Computed values

CaSi7N10 [Pc]; r2SCAN; electron effective mass along b: 0.52 m_0; electron m* at 7° relative to the a axis: 0.58 m_0; electron effective mass at 7° from c*: 0.67 m_0